First-principles data

Crystal	Symmetry	Case	Functional	Remark	Result
Al5P3AsSb	R3m	-	PET-MAD-S 1.6 (machine-learned potential)	-	lowest optical phonon frequency at Γ (imaginary shown as negative) 50.78 cm-1; mean κ_lat (T = 300 K) 29.07 W/m-K; phonon thermal conductivity perpendicular to the c-axis at 300 K 38.07 W/m-K; lattice thermal conductivity in the c direction at 300 K 11.06 W/m-K; isotopically pure lattice thermal conductivity κ_pure at 300 K, averaged over x, y and z 29.21 W/m-K
Bi4S4I3Cl	P3m1	-	SOGGA	-	theoretical Eg 1.66 eV
MgZrNi4	F-43m	-	AM05	-	density of states within about 0.2 eV of the Fermi energy 0.598 states/eV per atom
Na2SrCdCl6	Fm-3m	-	optB88-vdW	-	enthalpy of formation -1.84 eV/atom
ZrIrIn5	P4/mmm	-	r2SCAN	-	density of states within about 0.2 eV of the Fermi energy 0.412 states/eV per atom
Pd7Cd	Fm-3m	+1.2% strain applied along the [110] axis	GFN1-xTB (tight binding)	-	strain-induced change in total energy 0.315 meV per atom; stress along the uniaxial loading direction (positive for tension) 0.569 GPa
BaPdSiGe2	I4mm	+1% biaxial strain in the (100) plane	r2SCAN+SOC	-	density of states within about 0.2 eV of the Fermi energy 0.379 states/eV per atom; strain-induced change in total energy 1.593 meV per atom; average of the two in-plane principal stresses (tension taken as positive) 1.186 GPa
LaNiGa3	I-4m2	-	HSE06	-	theoretical Eg 0.00 eV
BaY2O4	Fd-3m	+1.5% biaxial strain in the (110) plane	r2SCAN	-	crystallographic density Dx 5.026 g/cm³; mean nearest-neighbor separation 2.339 Å; minimum distance from O to its nearest neighbors 2.302 Å; largest O–ligand distance in the first coordination shell 2.537 Å; strain perpendicular to the (110) plane -1.455 %
GaAlSb2	P3m1	+2% strain along [0001], no Poisson relaxation	PBEsol	doubtful: the gap is so narrow that the bands may be crossed or inverted	theoretical minimum direct energy gap 0.129 eV
MgHg2ZnTe2S2	Fmm2	-	HSE06	-	atomic volume 28.1 Å³ per atom
B4P2AsSb	Amm2	pressure: 5 GPa	HSE06	-	theoretical Eg 1.25 eV
RbTlPdF3Br	Pm	-	PBEsol	-	bulk modulus B 20 GPa
Pb2HfOS3	Immm	cell parameters taken from Ba2HfOS3	DD-r2SCANH	-	theoretical minimum direct energy gap 2.130 eV
Hg5S3SeTe	R3m	-	PET-OMat-S (machine-learned potential)	-	elastic stiffness coefficient c44 11.96 GPa; νH 0.353; longitudinal wave velocity of the polycrystalline aggregate 2.857 km s⁻¹; isotropic aggregate VS 1.363 km s⁻¹; θD^el 147.6 K
Ga4NP2As	I-42m	strained +5.4% in shear between [110] and [001]	r2SCAN	without LO-TO splitting	highest optical phonon frequency at Γ 556 cm-1
La4Lu2O9	P3m1	-	PBEsol	-	static dielectric constant κ 23.3
MoTiSiGe3	C2	-2.25% biaxial strain parallel to (010)	PET-MAD-S 1.6 (machine-learned potential)	-	atomic volume 14.3 Å³ per atom
GePb2Si2C4Sn	P1	-	mBEEF	-	average electron effective mass 0.10 m0
HgZnC4N4S4	I-4	-	HSE06	doubtful: it includes the strain energy of another functional's geometry	enthalpy of formation 0.11 eV/atom
SnGeSb2Te5	R3m	-	r2SCAN+rVV10	-	lowest optical phonon frequency at Γ (imaginary shown as negative) 25.90 cm-1
calcium pyrophosphate	C2/m	-	PET-OMat-S (machine-learned potential)	-	lowest optical phonon frequency at Γ (imaginary shown as negative) 67.96 cm-1
AlB2-type titanium diboride	-	-	optB88-vdW	-	density of states within about 0.4 eV of the Fermi energy 0.150 states/eV per atom; direction-averaged Drude plasma frequency 3.536 eV; Drude ħω_p (ab-plane component) 3.620 eV; ρ0λ averaged over transport directions 23.39 10⁻¹⁶ Ω m²; basal-plane ρλ 21.54 10⁻¹⁶ Ω m²; product of resistivity and electron mean free path along the c direction 28.26 10⁻¹⁶ Ω m²
Cu2Ga2Se3S	C2	-	LDA	without LO-TO splitting	highest optical phonon frequency at Γ 334 cm-1